Simulation summary

compound, space group, case, theory, remark, isotropic ⁷³Ge hyperfine coupling a [MHz], axial ⁷³Ge hyperfine coupling b (A∥ = a + 2b) [MHz]
diamond-cubic Ge, Fd-3m, "interstitial Ti, at the measured lattice, charge +1, spin 3/2, about Td symmetry, nucleus: Ge with 4 Ge at 2.45 Å, 6.33 Å from the atom with the most spin, mean of 24 alike", DD-PBE0 on HSE06 geometries, the isotropic part lacks core polarization, -1.04, -0.05
rutile GeO2, P42/mnm, "Pt on Ge's site, charge +1, spin 1/2, about D2h symmetry, nucleus: Ge with 6 O at 1.87 to 1.93 Å, 3.47 Å from the atom with the most spin, mean of 4 alike", HSE06, the isotropic part lacks core polarization, 0.70, -0.03
zinc-blende Si0.5Ge0.5, -, "interstitial fluorine atom next to an interstitial oxygen atom, an ordered alloy, charge 0, spin 1/2, about Cs symmetry, nucleus: Ge with 3 Si at 2.38 to 2.40 Å and 1 O at 2.61 Å, with the most spin", DD-PBE0 on HSE06 geometries, this charge is never the stable one; sensitive to the k-mesh; the isotropic part lacks core polarization, -53.2, -16.4